Computed values

HSE06 on r²SCAN+rVV10 geometries predicts that gallium- and fluorine-doped Hf$_{0.5}$Zr$_{0.5}$O$_2$ in the nonpolar Pbcn o-phase (6.25% of cation sites and 3.12% of anion sites, respectively) (stress-free, one quasi-random Hf15Zr15Ga2O62F2 cell) (remark: not checked against measurements) has a highest filled level relative to the polar Pca21 phase's (aligned at the anions) of -0.31 eV and a lowest empty level relative to the polar Pca21 phase's (aligned at the anions) of 0.08 eV. HSE06 on r²SCAN+rVV10 geometries gives antipolar orthorhombic ZrO$_2$ (Pbca) with 12.5 cat.% La, 6.25 cat.% Ti and charge-compensating oxygen vacancies (3.12% of O sites) (stress-free, one quasi-random Zr26La4Ti2O62 cell) (remark: not checked against measurements; the polar phase is strongly distorted) a highest filled level relative to the polar Pca21 phase's (aligned at the anions) of -0.05 eV and a lowest empty level relative to the polar Pca21 phase's (aligned at the anions) of 0.27 eV. HSE06 on r²SCAN+rVV10 geometries predicts that antipolar orthorhombic HfO$_2$ (Pbca) with 6.25% of the cations replaced by V and 3.12% of the anions by N (stress-free, one quasi-random Hf30V2O62N2 cell) (remark: not checked against measurements) has a highest filled level relative to the polar Pca21 phase's (aligned at the anions) of -0.15 eV and a lowest empty level relative to the polar Pca21 phase's (aligned at the anions) of 0.01 eV. HSE06 on r²SCAN+rVV10 geometries predicts that HfO$_2$:Al,Ti (Pbcn, cation fractions 6.25% Al and 3.12% Ti, compensating V_O on 1.56% of O sites) (stress-free, one quasi-random Hf29Al2TiO63 cell) (remark: not checked against measurements) has a highest filled level relative to the polar Pca21 phase's (aligned at the anions) of -0.20 eV and a lowest empty level relative to the polar Pca21 phase's (aligned at the anions) of -0.07 eV. HSE06 on r²SCAN+rVV10 geometries predicts that antipolar orthorhombic HfO$_2$ (space group Pbca) with substitutional tantalum at 12.5% of cation sites and charge-compensating vacancies at 3.12% of cation sites (stress-free, one quasi-random Hf27Ta4O64 cell) (remark: not checked against measurements) has a highest filled level relative to the polar Pca21 phase's (aligned at the anions) of -0.02 eV and a lowest empty level relative to the polar Pca21 phase's (aligned at the anions) of -0.11 eV. HSE06 on r²SCAN+rVV10 geometries gives 6.25 cat% Sr-doped t-HfO$_2$ (P42/nmc) with charge-compensating vacancies on 3.12% of the oxygen sites and dopants filling, one after another, neighboring cation layers normal to the polar-phase b axis (stress-free, Hf30Sr2O62 cell) (remark: not checked against measurements; the tetragonal cell is distorted, and is tetragonal only on average) a highest filled level relative to the polar Pca21 phase's (aligned at the anions) of 0.10 eV and a lowest empty level relative to the polar Pca21 phase's (aligned at the anions) of 0.68 eV. HSE06 on r²SCAN+rVV10 geometries predicts that Hf$_{0.5}$Zr$_{0.5}$O$_2$ + 12.5 at.% Sm (cation basis), orthorhombic Pbca, antipolar, with 3.12% of O sites empty to balance the dopant charge (stress-free, one quasi-random Hf14Zr14Sm4O62 cell) (remark: not checked against measurements; the polar phase is strongly distorted; 4f levels left out) has a highest filled level relative to the polar Pca21 phase's (aligned at the anions) of -0.14 eV and a lowest empty level relative to the polar Pca21 phase's (aligned at the anions) of -0.17 eV. HSE06 on r²SCAN+rVV10 geometries predicts that t-phase Hf$_{0.5}$Zr$_{0.5}$O$_2$ (P42/nmc) with 6.25% Al (cation-site basis) and 1.56% compensating O vacancies (O-site basis) (stress-free, one quasi-random Hf15Zr15Al2O63 cell) (remark: not checked against measurements) has a highest filled level relative to the polar Pca21 phase's (aligned at the anions) of -0.14 eV and a lowest empty level relative to the polar Pca21 phase's (aligned at the anions) of 0.43 eV. HSE06 on r²SCAN+rVV10 geometries predicts that t-phase (P42/nmc) Hf$_{0.5}$Zr$_{0.5}$O$_2$ with Mo dopants on 12.5% and compensating vacancies on 6.25% of the cation sublattice (stress-free, one quasi-random Zr14Hf12Mo4O64 cell) (remark: not checked against measurements; the tetragonal cell is distorted, and is tetragonal only on average) has a highest filled level relative to the polar Pca21 phase's (aligned at the anions) of -0.11 eV and a lowest empty level relative to the polar Pca21 phase's (aligned at the anions) of 0.18 eV. HSE06 on r²SCAN+rVV10 geometries gives monoclinic (P21/c) ZrO$_2$ where Gd and Si occupy 6.25% and 3.12% of the cation sites and compensating vacancies occupy 1.56% of the O sites (stress-free, one quasi-random Zr29Gd2SiO63 cell) (remark: not checked against measurements; 4f levels left out) a highest filled level relative to the polar Pca21 phase's (aligned at the anions) of 0.00 eV and a lowest empty level relative to the polar Pca21 phase's (aligned at the anions) of 0.05 eV. HSE06 on r²SCAN+rVV10 geometries predicts that tetragonal (P42/nmc) ZrO2 with La on 12.5% of the cation sites and compensating vacancies on 3.12% of the O sites, with the dopants filling adjacent cation planes in turn, normal to the polar phase's a axis (stress-free, Zr28La4O62 cell) (remark: not checked against measurements; a more distorted form of the stress-free polar phase is lower; the tetragonal cell is distorted, and is tetragonal only on average) has a highest filled level relative to the polar Pca21 phase's (aligned at the anions) of -0.20 eV and a lowest empty level relative to the polar Pca21 phase's (aligned at the anions) of 0.11 eV. HSE06 on r²SCAN+rVV10 geometries gives antipolar orthorhombic (Pbca) ZrO2 with Y on 6.25% of the cation sites and compensating vacancies on 1.56% of the O sites, with the dopants filling adjacent cation planes in turn, normal to the polar phase's c axis (stress-free, Zr30Y2O63 cell) (remark: not checked against measurements) a highest filled level relative to the polar Pca21 phase's (aligned at the anions) of -0.10 eV and a lowest empty level relative to the polar Pca21 phase's (aligned at the anions) of -0.34 eV.